HISS predicts that the Al_{Si}–Ge_{Si} complex in alpha-quartz SiO2 (P3_221, no. 154) (net magnetization 2 μB (q = +1), 1 μB (q = 0), metastable geometry for q = +1) (remark: the pair isn't bound at some charges; the carrier changes its orbital on the way; such barriers missed their lab check, and real ones can be far lower) has a classical barrier for hole capture at charge state 0 (configuration-coordinate diagram) of 0.13 eV.
LAK on r2SCAN geometries gives S-doped BP (F-43m, 3.12% of P sites substituted, 1.3×10²¹ cm⁻³) (periodic neutral impurities, r2SCAN lattice of the undoped host, spin-orbit coupling neglected) (remark: the same calculation in HSE06 missed its lab check) a Fermi energy EF above the valence-band maximum (VBM) of 2.034 eV, an optical effective mass of the conduction electrons of 0.440 m_e and an unscreened plasma energy ħω_p of 2.05 eV.
r2SCAN gives the N_{C}–N_{i} complex in 4H-SiC (lowest-energy structure taken separately for each charge) (remark: the pair may not be bound; not checked against measurements) a relaxation volume of the defect with charge +2, electron chemical potential at the VBM of 7.9 Å³, a charge-state +2 relaxation volume, Fermi level pinned to the conduction band edge of 8.6 Å³, a slope of defect formation energy vs. (001) biaxial tensile strain, charge state +2, Fermi level at VBM of -273 meV/%, a strain derivative of the defect formation energy for uniaxial stress along [100] (tensile strain positive), charge state +2, EF at the VBM, minimum over defect orientations of -150 meV/% and a maximum strain derivative of the defect formation energy over orientations, uniaxial tension along [100], charge state +2, Fermi level at the VBM of -27 meV/%.
r2SCAN predicts that an In atom (bonded to 6 O at 2.10 to 2.34 Å) in amorphous indium gallium zinc oxide with an atomic ratio of In:Ga:Zn = 3:1:1 (defect-free, melt-quenched sample 6) (remark: such values missed their lab check, which had only other elements; a learned potential made the glass) has a ¹¹⁵In quadrupolar coupling constant C_Q of 175 MHz and a quadrupolar asymmetry of 0.82.